r²SCAN shifted to the HSE06 gap gives Rb2Cu2ThS4 (space group C2/m) a refractive index at 589 nm normal to the ab plane of 2.29, a b-axis refractive index at 589 nm of 2.50 and a refractive index n_a at 589 nm of 2.61.
r²SCAN+rVV10 shifted to the HSE06 gap gives Cs2AgLaBr6 (space group Fm-3m) an optical absorption edge at 10 μm⁻¹ (direct transitions only) of 5.41 eV, a direct absorption coefficient at 589 nm of 0.00 per μm and an ideal solar cell efficiency η (thickness L = 0.5 μm, direct absorption) of 0.0 %.